Computed values

tetragonal BaMg2OsH8 [P4_2/mmc] was studied in DFT (r2SCAN), where its avg. Bader charge (Ba) equals 1.50 e, its avg. Bader charge (Mg) equals 1.67 e, its avg. Bader charge (Os) equals -0.21 e and its avg. Bader charge (H) equals -0.58 e.

Within r2SCAN+rVV10, 4H-lead(II) iodide is found to have an avg. Bader charge (Pb) of 1.00 e and an avg. Bader charge (I) of -0.50 e.